Calculated properties

Task: estimate the r2SCAN result for hexagonal SiC (silicon carbide) (space group #186) (6H polytype, in shear on (10-10) along [-12-10], other stresses relaxed).
Answer: initial shear modulus 208 GPa

Q: What does r2SCAN give for cubic Rh (rhodium) (space group #225) (in shear on (110) along [1-10], other stresses relaxed)?
A: The initial shear modulus is 127 GPa.